DFT results

Crystal; System; Functional; Remark; Result
the reaction TiH(NH2)F* → TiHF* + NH2* on N/Ti-terminated TiN(100); -; rev-vdW-DF2; this method puts whole depositions too far uphill; reaction energy for separately adsorbed reactants and products 1.46 eV
loss of one I atom from adsorbed Al(CH3)3I to the Al/Sc-terminated Al3Sc(111) surface, leaving Al(CH3)3* and I*; -; r2SCAN+rVV10//rev-vdW-DF2; "this method puts whole depositions too far uphill; an adsorbate has partly split"; reaction energy for separately adsorbed reactants and products -0.42 eV
clean molybdenum (110) surface; reaction MoO2Cl2 → MoO2Cl* + Cl* (dissociative adsorption), lateral cell area of 1.12 nm²; RPBE//r2SCAN+rVV10; "not checked against measurements; other bonds change too"; reaction energy with the separated reactants as the zero of energy, to the product -2.69 eV
bare Ru(0001); "reaction SiMe2(nBu)(NMe2) → C8H20NSi* + H* (by C-H scission; SiMe2(nBu)(NMe2) = butyl(dimethylamino)dimethylsilane), 1.01 nm² cell"; r2SCAN+rVV10; not checked against measurements; reaction energy from the separated reactants to the adsorbed products, with the surface annealed -2.59 eV
methylated amorphous SiO2 (a model of SiOCH), with 2.8 Si-CH3 and 1.4 OH per nm²; "reaction Si(OH)(OtBu)3 → C12H27O4Si* + H* (by O-H scission, opening one of the surface's Si-O bonds; Si(OH)(OtBu)3 = tris(tert-butoxy)(hydroxy)silane), 1.45 nm² cell"; optB88-vdW//r2SCAN+rVV10; "not checked against measurements; one patch of a glass that a learned potential made; the slab may have a lower form"; reaction energy from the separated reactants to the adsorbed products, with the surface annealed -2.06 eV
a-TiO2 with a surface OH coverage of 4.1 per nm²; reaction O-H* + HfCp(OMe)3 → O-Hf(C5H5)(OMe)2* + MeOH (HfCp(OMe)3 = (cyclopentadienyl)trimethoxohafnium), slab cell with a surface area of 1.46 nm²; r2SCAN+rVV10; "not checked against measurements; one patch of a glass that a learned potential made"; "energy change of reaction from isolated reactants to adsorbed products -2.54 eV; reaction energy to the fully separated products, referenced to the separated reactants -1.12 eV; energy of desorption of the volatile product 1.42 eV"
bare C54-TiSi2(001); "reaction [C4H9S]* + MoO2Cl2 → Cl* + [C4H9S]MoO2Cl at a full inhibitor layer of butanethiol (bound by BuSH → C4H9S* + H*; 5.1 per nm²), 1.57 nm² cell"; optB88-vdW//r2SCAN+rVV10; "not checked against measurements; the slab has a lower form"; reaction energy to the fully separated products, referenced to the separated reactants 0.33 eV
H-terminated Si(001)-(2×1); reaction SiHSiH3(g) + H* → SiH2(SiH3)* (insertion in a surface bond) at a surface Si atom, lateral cell area of 2.36 nm²; r2SCAN+rVV10; "not checked against measurements; a structure isn't fully relaxed"; reaction energy with the separated reactants as the zero of energy, to the product -3.02 eV
reaction AlH(CH3)Cl* → AlHCl* + CH3* on Al-terminated γ-TiAl(110); -; r2SCAN+rVV10//rev-vdW-DF2; "this method puts whole depositions too far uphill; the slab's lower magnetic state isn't used"; reaction energy for separately adsorbed reactants and products 0.45 eV
Ir(CH2CHCH2)(CO)2* → Ir(CH2CHCH2)(CO)* + CO* on Ir(211); -; optB88-vdW//rev-vdW-DF2; this method puts whole depositions too far uphill; reaction energy for separately adsorbed reactants and products -0.68 eV
amorphous Al2O3 with 7.2 OH per nm²; "reaction O-H* + MoOCl4 → O-MoOCl3* + HCl at a full inhibitor layer of bis(dimethylamino)dimethylsilane (bound by SiMe2(NMe2)2 + H* → SiC4H12N* + C2H7N; 1.8 per nm²), less one molecule per cell,, 1.11 nm² cell"; optB88-vdW//r2SCAN+rVV10; "not checked against measurements; one patch of a glass that a learned potential made; other bonds change too; the slab has a lower form"; "energy change of reaction from isolated reactants to adsorbed products -1.86 eV; reaction energy to the fully separated products, referenced to the separated reactants -1.35 eV"
NH3* + Cl* -> NH2* + HCl* step on the Si-terminated CoSi2(111) slab; -; optB88-vdW//rev-vdW-DF2; not checked against measurements; reaction energy for separately adsorbed reactants and products 0.69 eV
clean (110) surface of tungsten; "reaction BuPO3H2 → O2P(OH)Bu* + H* (by O-H scission; BuPO3H2 = butylphosphonic acid), slab cell with a surface area of 1.13 nm²"; rev-vdW-DF2//r2SCAN+rVV10; not checked against measurements; reaction energy from the separated reactants to the adsorbed products, with the surface annealed -3.40 eV
otherwise H-passivated Ge(001)-2×1 surface; "reaction SiH2(g) → SiH2* (addition to dangling bonds; the Si atom bridges the two sites) at the two atoms of one dimer (bare Ge and bare Ge), lateral cell area of 2.56 nm²"; rev-vdW-DF2//r2SCAN+rVV10; "not checked against measurements; a structure isn't fully relaxed"; reaction energy with the separated reactants as the zero of energy, to the product -2.76 eV
elementary step NHNH* + * → NHN* + H* on Rh(211); -; rev-vdW-DF2; not checked against measurements; reaction energy for separately adsorbed reactants and products -0.27 eV
fragmentation of surface-bound Ta(cyclo[CCHCHCHCH])(CO)4 into Ta(CO)4 and cyclo[CCHCHCHCH] adsorbates on aluminum-terminated Al3Ta(110); -; rev-vdW-DF2; this method puts whole depositions too far uphill; reaction energy for separately adsorbed reactants and products 0.06 eV
loss of one H atom from adsorbed CNH2 to the Al/Ir-terminated IrAl(110) surface, leaving CNH* and H*; -; r2SCAN+rVV10//rev-vdW-DF2; not checked against measurements; reaction energy for separately adsorbed reactants and products -0.16 eV
amorphous InGaZnO4 with 6.9 OH per nm²; "reaction O-H* + Hf(NMe2)4 → O-Hf(NMe2)3* + HNMe2 (Hf(NMe2)4 = tetrakis(dimethylamido)hafnium) at a full inhibitor layer of aniline (bound by aniline + OH* → C6H6N* + H2O; 4.3 per nm²), 1.16 nm² cell"; optB88-vdW//r2SCAN+rVV10; "not checked against measurements; may be too low, as electrons probably enter the slab's coarsely sampled conduction band; one patch of a glass that a learned potential made; the slab has a lower form"; "energy change of reaction from isolated reactants to adsorbed products 1.53 eV; reaction energy to the fully separated products, referenced to the separated reactants 1.00 eV"
native copper oxide modeled as Cu2O(100) with 5.6 bridging OH nm⁻²; "reaction C6H6N* + H2 → aniline + H* at a full inhibitor layer of aniline (bound by aniline + OH* → C6H6N* + H2O; 4.2 per nm²), slab cell with a surface area of 1.43 nm²"; optB88-vdW//r2SCAN+rVV10; r2SCAN+rVV10 missed its lab check on layers' densities and losses; "energy change of reaction from isolated reactants to adsorbed products 0.47 eV; reaction energy to the fully separated products, referenced to the separated reactants 0.80 eV; energy of desorption of the volatile product 0.34 eV"
*SiH2N(C(CH3)(NCH3))(CH3) → *Me-amd + *SiH2 over Cu(111); Me-amd: N,N'-dimethylacetamidinate; optB88-vdW//rev-vdW-DF2; not checked against measurements; reaction energy for separately adsorbed reactants and products 0.68 eV
elementary step Mo(NH3)Cl2* → Mo(HCl)(NH2)Cl* on β-Mo2N(001) with Mo/N termination; -; r2SCAN+rVV10//rev-vdW-DF2; this method puts whole depositions too far uphill; reaction energy for separately adsorbed reactants and products 1.49 eV
H loss from CH2NH2* to give CHNH2* and H* on the Si-terminated (10-11) facet of hexagonal-phase MoSi2; -; optB88-vdW//rev-vdW-DF2; "not checked against measurements; the surface itself rearranges"; reaction energy for separately adsorbed reactants and products 0.17 eV
PSG with a 1:8 P:Si atomic ratio (modeled as Si32P4O74); reaction P-O + HF → P-F + H-O of one molecule with one P-O bond, minimum over the sampled bonds of this type; r2SCAN+rVV10; "this method missed its lab check on reaction energies; the glass is a bond-switching model"; overall reaction energy from the free gas molecule and guest-free glass to the product (negative if downhill) -0.76 eV
reaction Ni(iPr-amd)* + H* → Ni* + HiPr-amd* on Ni/Si-terminated NiSi(111); HiPr-amd: N,N'-diisopropylacetamidine, iPr-amd: N,N'-diisopropylacetamidinate; r2SCAN+rVV10//rev-vdW-DF2; this method puts whole depositions too far uphill; reaction energy for separately adsorbed reactants and products 0.30 eV
Si0.75Ge0.25 (001) 2x1, clean, fully strained to Si, in-plane strain −1.0%; reaction Ge (adatom) + Si (top layer) → Ge (top layer) + Si (adatom) (an adatom's exchange into the top layer), lateral cell area of 2.36 nm²; r2SCAN+rVV10; "not checked against measurements; one random arrangement of the alloy"; ΔE_rxn 0.27 eV
the reaction Co(CO)2(NO)* → Co(CO)(NO)* + CO* on Al/Co-terminated CoAl(110); -; rev-vdW-DF2; this method puts whole depositions too far uphill; reaction energy for separately adsorbed reactants and products -0.41 eV